Computed values

| Compound | Space group | Case | Theory | Remark | Result |
|---|---|---|---|---|---|
| clean Co(0001) | - | reaction Hf(NMe2)4 → C8H23HfN4* + H* (by C-H scission; Hf(NMe2)4 = tetrakis(dimethylamido)hafnium) at a full inhibitor layer of acetylacetone (enol) (bound by Hacac → C5H7O2* + ½ H2; 2.7 per nm²), less one molecule per cell,, 1.47 nm² supercell, gas pressure 10 Pa | transition-state theory on r2SCAN+rVV10 | not checked against measurements; assumes that the H is carried off; with estimated vibrations | log10(net TOF / s⁻¹) at 150 °C, without competing reactions -3.9; log10(net TOF / s⁻¹) at 250 °C, without competing reactions -4.2; log10(net TOF / s⁻¹) at 350 °C, without competing reactions -4.3 |
| amorphous 1:1:2 indium-gallium-zinc oxide | - | H atom (of a hydroxyl; nearest O at 1.018 and 1.58 Å; its O has Zn at 2.13 Å (which has 4 O), In at 2.17 Å (5 O), In at 2.39 Å (5 O)) at interstitial H (charge +1; as a hydroxyl; nearest metals In at 2.5 Å, Zn at 2.5 Å, In at 2.7 Å, In at 2.7 Å and Zn at 2.7 Å) | LAK on r2SCAN geometries | such values missed their lab check, which had only other elements; a learned potential made the glass | ²H QCC (C_Q) 0.151 MHz; electric field gradient asymmetry parameter 0.06 |
| amorphous Si₃N₄ with 4.3×10¹⁴ cm⁻² NH₂ and 4.3×10¹⁴ cm⁻² NH | - | reaction SiMe2Cl2 → SiC2H6Cl* + Cl* (SiMe2Cl2 = dichlorodimethylsilane), slab cell with a surface area of 1.16 nm² | r2SCAN+rVV10 | this method missed its lab check on barriers; its edge-sharing tetrahedra may be unusually reactive; one patch of a glass that a learned potential made; the slab has a lower form | activation barrier relative to the adsorbed state 0.81 eV; energy of the transition state with respect to the separated reactants 0.24 eV |
| monoclinic ZrO₂ | P2₁/c | point defect Nᵢ | HSE06 | the guest may have taken a host atom's site | nearest-neighbour N–Zr distance, charge state -3 2.00 Å |
| amorphous In-Ga-Zn oxide (In:Ga:Zn = 3:1:2) | - | O atom (bonded to 3 In and 1 Zn at 2.01 to 2.31 Å), defect-free, quenched sample 1 | LAK on r2SCAN geometries | such values missed their lab check; a learned potential made the glass | ¹⁷O C_Q -2.34 MHz |
| Al(Me-amd)I adsorbed on Al/Co-terminated CoAl(110) | - | Me-amd: N,N'-dimethylacetamidinate | rev-vdW-DF2 | a bond is so stretched that an adsorbate may be little more than its pieces | net charge of the adsorbed species by Bader analysis 0.60 e; ΔΦ upon adsorption (1 adsorbate per 0.91 nm²) -1.71 eV; wavenumber of the stiffest harmonic adsorbate mode 3055 1/cm |
| gas-phase dissociation GeMe3Br → GeMe2Br + CH3 | - | - | CCSD(T)//ωB97X-D3(BJ) | not checked against measurements | bond strength (BDE, 0 K) 3.44 eV |
| interstitially dissolved O in the subsurface region of Al₃Sc(111) terminated by Al and Sc | - | 4 O adatoms per cell (4.6 nm⁻²), the most weakly bound one moved to its preferred site between 2.15 and 4.3 Å deep while the rest remain adsorbed | r2SCAN+rVV10 on rescaled rev-vdW-DF2 geometries | the same calculation in rev-vdW-DF2 missed its lab check on pure metals | energy relative to adsorbed O 1.61 eV |